Computed values

Crystal & Space group & System & Functional & Remark & Result \\
\hline
MnNiSeS & Pmm2, no. 25 & 1 + 1 superlattice & r2SCAN & - & N(E) within ~0.4 eV of EF 0.605 states/eV per atom \\
Nb₂SeS & Pmm2, no. 25 & 2 + 2 superlattice & SOGGA & - & N(E) within ~0.4 eV of EF 0.622 states/eV per atom \\
Ga2TeSe & - & sheet, two layers, turned 180°, Se over Te & PBEsol+D3(BJ) & doubtful & CBM depth below vacuum 3.73 eV \\
YScTa2Ir4Sb4 & Pm & 1 + 1 superlattice & PBEsol & - & enthalpy of formation -0.76 eV per atom \\